compound & space group & case & experiment & functional & result \\
\hline
alpha-GaN & - & (10-10) slab, 5.5 Å slab & GaN (P63mc): ionisation energy = 7.5 eV (p-type; sum of electron affinity and band gap) & r2SCAN & valence band maximum below the vacuum level 5.99 eV \\
indium sulfide InS & - & 2D form & - & r2SCAN & a-axis lattice constant 3.880 angstrom; distance between the outermost atomic planes 5.140 angstrom \\
InAl$_2$N$_2$As & P3m1 & (11-20) slab, 7.0 Å slab & - & PBEsol & surface energy 0.68 J m-2 \\
potassium titanium selenide KTiSe$_2$ & R3m & - & - & MACE-MPA-0 (machine-learned potential) & lowest q = 0 optical phonon frequency ν$_{opt}$ (minus sign if imaginary) 94.29 1/cm \\
In-Al compound InAl$_6$ & C2/m & (100) slab, 4.7 Å slab & - & PBE+D2 & vacuum work function 4.09 eV \\
Ru-Cu-Al compound Ru$_2$CuAl & Pmn2$_1$ & - & - & PBE & formation energy per atom -0.10 eV per atom \\
Au-Cu compound Au$_2$Cu$_5$ & C2/m & (100) slab, 4.4 Å slab & - & PBEsol & surface energy 1.48 J m-2 \\
Pb$_3$S$_2$Se & I4/mmm & (110) slab, 9.0 Å slab & - & PBEsol & electron affinity (EA) 3.62 eV \\